{"compound": "Au4 K1 Na1 Rb2 S2 Se2", "space_group": "Imm2", "method": "PBE0", "volume [Å³ per atom]": 31.2}
{"compound": "Bi1 Ti1 Zn1", "space_group": "I4/mmm", "method": "AM05", "volume [Å³ per atom]": 19.8}